Task: estimate the RPBE-D3//r²SCAN+rVV10 result for SiH2(NEt2)2 adsorbed on α-quartz SiO2(0001) with 9.7 geminal silanols per nm² (undissociated, 0.70 molecules/nm²) (remark: the same calculation in r2SCAN+rVV10 missed its lab check).
Answer: adsorption energy E$_{ads}$ (negative = exothermic) -0.70 eV

Task: estimate the LAK on r²SCAN geometries result for a Ga atom (bonded to 4 O at 1.84 to 1.88 Å) in a-InGaZnO$_4$ model prepared by cooling at 3 K/ps (defect-free, melt-quenched sample 3) (remark: such values missed their lab check; a learned potential made the glass).
Answer: ⁷¹Ga quadrupolar coupling constant C_Q 7.4 MHz